DFT results

r2SCAN+rVV10 gives ordered K₀.₅Li₀.₅SnCl₃ (P1) a Vzz(K) of -1.81 ×10²¹ V/m², an EFG asymmetry parameter η at the K site of 0.37, a magnitude of e²qQ/h at the K site of 2.64 MHz, a K NQR frequency ν_NQR (highest line) of 1.35 MHz, a Vzz(Li) of 0.076 ×10²¹ V/m² and an EFG asymmetry parameter η at the Li site of 0.32. r2SCAN gives TbCd2 (P6/mmm) a Vzz(Cd) of 13.6 ×10²¹ V/m² and an EFG asymmetry parameter η at the Cd site of 0.00. r2SCAN gives CaLa₂Sn₅ (Cmcm) a Vzz(Ca) of 0.87 ×10²¹ V/m², an EFG asymmetry parameter η at the Ca site of 0.95, a magnitude of e²qQ/h at the Ca site of 0.863 MHz, a Ca NQR frequency ν_NQR (highest line) of 0.167 MHz, a Vzz(La) of 2.13 ×10²¹ V/m² and an EFG asymmetry parameter η at the La site of 0.55. r2SCAN+U gives NaV₃(PO₄)₃ (Ima2) a Vzz(Na) of -0.52 ×10²¹ V/m², an EFG asymmetry parameter η at the Na site of 0.59, a magnitude of e²qQ/h at the Na site of 1.30 MHz and a Na NQR frequency ν_NQR (highest line) of 0.684 MHz. r2SCAN+rVV10 predicts that PdC₈O₂N₂H₁₀I₂ (P1̄) has a Vzz(N) of -4.40 ×10²¹ V/m², an EFG asymmetry parameter η at the N site of 0.26, a magnitude of e²qQ/h at the N site of 2.17 MHz, a N NQR frequency ν_NQR (highest line) of 1.77 MHz, a Vzz(O) of 13.6 ×10²¹ V/m² and an EFG asymmetry parameter η at the O site of 0.07. r2SCAN+rVV10 predicts that CdBrCl (R3m) has a Vzz(Cl) of -4.18 ×10²¹ V/m², an EFG asymmetry parameter η at the Cl site of 0.00, a magnitude of e²qQ/h at the Cl site of 8.26 MHz and a Cl NQR frequency ν_NQR (highest line) of 4.13 MHz. r2SCAN gives K2Pd2NpS4 (C2/m) a Vzz(K) of -1.18 ×10²¹ V/m², an EFG asymmetry parameter η at the K site of 0.47, a magnitude of e²qQ/h at the K site of 1.72 MHz and a K NQR frequency ν_NQR (highest line) of 0.891 MHz. r2SCAN gives Li₃TlMg₄F₁₂ (Im3̄) a Vzz(Li) of 0.28 ×10²¹ V/m², an EFG asymmetry parameter η at the Li site of 0.13, a magnitude of e²qQ/h at the Li site of 0.271 MHz, a Li NQR frequency ν_NQR (highest line) of 0.136 MHz, a Vzz(Tl) of 0.00 ×10²¹ V/m² and a Vzz(Mg) of 0.56 ×10²¹ V/m². r2SCAN gives Ba₃ScTi₂O₉ (P3̄m1) a Vzz(Sc) of -0.36 ×10²¹ V/m², an EFG asymmetry parameter η at the Sc site of 0.00, a magnitude of e²qQ/h at the Sc site of 1.93 MHz, a Sc NQR frequency ν_NQR (highest line) of 0.414 MHz, a Vzz(Ti) of 0.34 ×10²¹ V/m² and an EFG asymmetry parameter η at the Ti site of 0.00. r2SCAN gives Ag7Se3F (Cm) a Vzz(F) of 4.19 ×10²¹ V/m² and an EFG asymmetry parameter η at the F site of 0.56. r2SCAN+U+rVV10 gives MnSn₃Br₆Cl₂ (C2/m) a Vzz(Mn) of -0.86 ×10²¹ V/m², an EFG asymmetry parameter η at the Mn site of 0.64, a magnitude of e²qQ/h at the Mn site of 6.87 MHz, a Mn NQR frequency ν_NQR (highest line) of 1.93 MHz, a Vzz(Cl) of -8.23 ×10²¹ V/m² and an EFG asymmetry parameter η at the Cl site of 0.89. r2SCAN+rVV10 predicts that K₂TlAgBr₅ (Cmc2₁) has a Vzz(Tl) of 3.95 ×10²¹ V/m², an EFG asymmetry parameter η at the Tl site of 0.85, a Vzz(Ag) of 10.2 ×10²¹ V/m² and an EFG asymmetry parameter η at the Ag site of 0.36.